{"compound": "GaAlAs2", "space_group": "F-43m", "method": "PBE0", "remark": "doubtful: it includes the strain energy of another functional's geometry", "energy relative to the R3m order [meV/atom]": 0.016}
{"compound": "HfTiSi2", "space_group": "Pmn21", "system": "-1% uniaxial strain along [100]", "method": "DFT (PBEsol)", "longest distance from Hf to its first shell of neighbours [Å]": 2.902, "mean transverse strain [%]": 0.301}